| Compound | Space group | Case | Method | Remark | Result |
|---|---|---|---|---|---|
| zinc-blende boron nitride | - | complex of a S substitutional on N and a vacancy on the B sublattice, charge -1, spin 1/2, about C3v symmetry, nucleus: B with 3 N at 1.54 to 1.57 Å and 1 S at 1.84 Å, 1.84 Å from the atom with the most spin, mean of 3 alike | DD-PBE0 on HSE06 geometries | - | ¹¹B Fermi contact term A_iso -2.82 MHz; axial part b of the boron-11 hyperfine tensor (where A∥ = a + 2b) 1.38 MHz; boron-11 quadrupole coupling constant (QCC) -0.33 MHz; net unpaired spin inside the atomic Voronoi polyhedron 0.014 electrons |
| alpha-gallium nitride | - | complex of a B substitutional on Ga and a Sc substitutional on Ga, charge +1, spin 1/2, about Cs symmetry, nucleus: B with 3 N at 1.49 to 1.53 Å, part of the defect, 2.82 Å from the atom with the most spin | r2SCAN on HSE06 geometries | in a test radical the isotropic part was over 25% off the all-electron value | ¹¹B Fermi contact term A_iso -0.47 MHz; axial part b of the boron-11 hyperfine tensor (where A∥ = a + 2b) 0.50 MHz |
| wurtzite AlN | P63mc | B on Al's site next to B on Al's site, charge +1, spin 1/2, about C1 symmetry, nucleus: B with 3 N at 1.52 Å, part of the defect, 2.84 Å from the atom with the most spin | PBEsol on HSE06 geometries | - | ¹¹B Fermi contact term A_iso 1.39 MHz; axial part b of the boron-11 hyperfine tensor (where A∥ = a + 2b) 0.70 MHz; boron-11 quadrupole coupling constant (QCC) 3.45 MHz; net unpaired spin inside the atomic Voronoi polyhedron 0.005 electrons |